Within PET-MAD-S 1.6 (machine-learned potential), a (010)-oriented monoclinic Cs<sub>2</sub>PbSbH surface (P2<sub>1</sub>/m, no. 11) (7.0-Å-thick slab) is found to have a surface energy of 0.28 J/m2. Within DFT-LDA, a (100)-oriented tetragonal Rb<sub>2</sub>SiH<sub>5</sub>F surface (I4mm, no. 107) (8.6-Å-thick slab) is found to have an electron affinity of 2.11 eV. Ba substituting for La (20-fold site) in LaCo4B (P6/mmm) (1 in 6) was studied in PET-OMat-S (machine-learned potential), where its substitution energy equals 2.08 eV. Cl substituting for S in Sc4ZnS2 (P21/m) (1 in 8) was studied in HSE06 hybrid DFT, where its density of states within about 0.4 eV of the Fermi level equals 0.500 states/eV per atom. Within HSE03, the (101) surface of ThFe2Ge2 (I4/mmm) (3.8 Å film) is found to have a density of states within about 0.2 eV of the Fermi level of 0.406 states/eV per atom, a spin polarisation near the Fermi level of 24.63 % and a largest spin moment on one atom of 2.804 μB. monoclinic V<sub>2</sub>TaNb<sub>2</sub>C<sub>5</sub> (C2/m, no. 12) was studied in r2SCAN+rVV10, where its volume equals 10.4 Å³/atom. Within PBEsol+U, trigonal HfTi<sub>3</sub>Zr<sub>4</sub>O<sub>4</sub> (P3m1, no. 156) is found to have a density of states within about 0.4 eV of the Fermi level of 0.383 states/eV per atom. Within HSE06 hybrid DFT, orthorhombic RbBeCl<sub>3</sub> (Cmc2<sub>1</sub>, no. 36) is found to have a calculated smallest direct gap of 6.681 eV. A neutral Fe vacancy (site 1 of 3) in Fe6CoGe (P4/mmm) (32-atom cell) was studied in DFT (PBEsol), where its density of states within about 0.4 eV of the Fermi level equals 0.871 states/eV per atom, its spin polarisation near the Fermi level equals -29.33 %, its net spin moment of the cell equals 58.27 μB and its largest spin moment on one atom equals 2.421 μB. a (010)-oriented monoclinic Ge<sub>6</sub>TeSe<sub>5</sub> surface (Cm, no. 8) (5.9-Å-thick slab) was studied in PBE0@PBE, where its calculated band gap equals 2.10 eV. Within vdW-DF3-opt2, monoclinic Pd<sub>5</sub>Al<sub>2</sub> (C2/c, no. 15) is found to have a density of states within about 0.4 eV of the Fermi level of 0.359 states/eV per atom. orthorhombic B<sub>4</sub>AlP<sub>3</sub>As<sub>2</sub> (Imm2, no. 44) was studied in SCAN (remark: doubtful: it includes the strain energy of another functional's geometry), where its energy of formation equals -0.27 eV/atom.